DFT results

Sn3Te4 (R-3m) | r²SCAN+rVV10 | bulk modulus 32 GPa
Ag1 Ba20 O42 Re1 W6 (R-3, No. 148) | r²SCANh | calculated Eg^dir 2.66 eV | calculated band gap in the presence of spin-orbit coupling 2.51 eV | ρ 7.05 g/cm³ | E_compound − E_competing phases 16 meV per atom
Mn5Si3-type Zr5Si3 (P63/mcm), (11-22) surface | DFT (r2SCAN) | E_surf 1.91 J/m2
O6 Sr3 W1 (R-3, No. 148) | DFT (r2SCAN) | ρ 5.63 g/cm³ | E_compound − E_competing phases 22 meV per atom | cohesive energy (E_coh) 6.00 eV per atom